Simulation summary

At the PBE level, Hf₂LaKO₆ (I4̄2m, tetragonal) (uniaxial strain ∥ [001]: +3%, transverse dimensions constant) shows a calculated band gap of 3.90 eV.
At the HSE06@PBE level, SnSiO4 (Cmmm) (+2.25% shear strain between [001] and [010]) shows a calculated band gap of 4.17 eV.
At the HSE06@PBE level, HfSn2SiO8 (Pmmm) (+2% biaxial strain in the (001) plane) shows a calculated band gap of 3.20 eV.
At the r2SCAN level, RuTiPb₂O₆ (I4/m, tetragonal) (under uniaxial strain of -1.6% in the [001] direction) shows a calculated band gap of 0.00 eV.
At the GW (G₀W₀@PBEsol) level, NbAlO₄ (Cmmm, orthorhombic) shows a calculated band gap of 2.99 eV.
According to r2SCAN, Nb3Mo3PtAl (R3) (+2% uniaxial strain along [0001], other dimensions held) has a calculated band gap of 0.00 eV.
At the r2SCAN+rVV10 level, Au₃Y₃Sb₄ (I4̄3d, cubic) (+1.2% (001) biaxial strain) shows a calculated band gap of 0.73 eV.
At the r2SCAN level, Pt6GaPb (P4/mmm) (+1.5% biaxial strain in the (100) plane) shows a calculated band gap of 0.00 eV.
According to PBE, zinc-blende BiIn (+3% (110) biaxial strain) has a calculated band gap of 0.00 eV.
At the r2SCAN level, a sheet of CoCl2 shows a calculated band gap of 1.54 eV.
According to GW (G₀W₀@PBE), K2NaCl3 (P-3m1) has a calculated band gap of 7.86 eV.
At the rev-vdW-DF2 level, Ru₂Cl₅Br (Amm2, orthorhombic) (+1.5% (001) biaxial strain) shows a calculated band gap of 0.00 eV.
At the PBEsol level, AlGaN₂ (P3m1, trigonal) (-1.5% (0001) biaxial strain) shows a calculated band gap of 2.71 eV.
According to PBEsol, GeTi₂SnO₆ (Fm3̄m, cubic) has a calculated band gap of 1.28 eV.
According to vdW-DF-cx, WTiO₅ (I4mm, tetragonal) (at a pressure of 8 GPa) has a calculated band gap of 0.80 eV.
According to PBE+D3(BJ), ReVS₃Te (P3m1, trigonal) (with the lattice vectors of MoReS₃Te) has a calculated band gap of 0.00 eV.
At the PBE0@PBE level, SnHfS₂Se₂ (P3m1, trigonal) shows a calculated band gap of 2.01 eV.
At the LDA level, Ga3Sc2AlPN5 (P3) (+4.5% biaxial strain in the (11-20) plane, other dimensions held) shows a calculated band gap of 1.91 eV.
At the PBEsol level, AlInPAs (P3m1, trigonal) (uniaxial strain ∥ [112̄0]: +4.5%, transverse dimensions constant) shows a calculated band gap of 0.30 eV.
According to PBEsol, Al₃Ga₃Cu₂ (P4̄m2, tetragonal) (at a pressure of 5 GPa) has a calculated band gap of 0.00 eV.
According to HSE06@PBE, W₂S₃Se (P3m1, trigonal) has a calculated band gap of 1.10 eV.
According to LDA, Pt₈Ge₃Si₅ (Pm, monoclinic) (sheared by +4.5% between the [010] and [100] axes) has a calculated band gap of 0.00 eV.
At the HSEsol level, ZnSn₂MgO₄ (P4/nmm, tetragonal) (at a pressure of 1 GPa) shows a calculated band gap of 1.95 eV.
According to PBE0@PBE, ZrHfSi₂O₈ (I4̄m2, tetragonal) (-1.5% (001) biaxial strain) has a calculated band gap of 7.93 eV.